Simulation summary

[PET-OMat-S (machine-learned potential)] LiIn2H6 [P321]: lowest optical phonon at the zone centre (negative if imaginary) = -133.8 cm⁻¹
[DFT-PBEsol] In2PAs [P-4m2]: lowest optical phonon at the zone centre (negative if imaginary) = 63.56 cm⁻¹